Computed values

According to r²SCAN, HgGaAlSe$_{3}$Te (space group P1, no. 1) has a Debye temperature from elastic constants of 204.4 K. At the SG4 level, LiHg2TlS4 (space group I-42m) shows a Debye temperature from elastic constants of 170.8 K. At the r²SCAN level, BeGa$_{2}$SiN$_{4}$ (space group I$\bar{4}$2m, no. 121) shows a Debye temperature from elastic constants of 819.7 K. At the GGA-PBEsol level, CsRbLiSb (space group P2$_{1}$/m, no. 11) shows a Debye temperature from elastic constants of 128.9 K. At the PET-MAD-S 1.6 (machine-learned potential) level, CaHgGe (space group Pnma, no. 62) shows a Debye temperature from elastic constants of 220.3 K. At the HSE level, CsRb$_{3}$Gd$_{4}$O$_{8}$ (space group R$\bar{3}$m, no. 166) shows a Debye temperature from elastic constants of 330.5 K. According to GGA-PBEsol, Ca$_{2}$ZnSeO$_{6}$ (space group R$\bar{3}$, no. 148) has a Debye temperature from elastic constants of 454.4 K. At the r²SCAN level, Hf2WPt (space group P4/mmm) shows a Debye temperature from elastic constants of 259.1 K.